DFT results

compound  space group  case  method  mean atomic volume [Å³ per atom]
GeSi₄  R3m  +1% [0001] uniaxial strain  Tersoff (force field)  20.6